Simulation summary

Crystal  Case  Method  Remark  Pseudocubic short-axis length [Å]  bpc (apc ≤ bpc ≤ cpc) [Å]  Length of the longest pseudocubic cell edge [Å]
beryllium-doped o-HfO2 (Pbcn), dopant content 3.12% of cation sites, compensating oxygen-vacancy content 1.56% of oxygen sites  clamped to the polar phase's (111) plane at +2% biaxial strain, in its own lowest orientation, one quasi-random Hf31BeO63 cell  DFT-PBEsol  not checked against measurements  5.001  5.165  5.530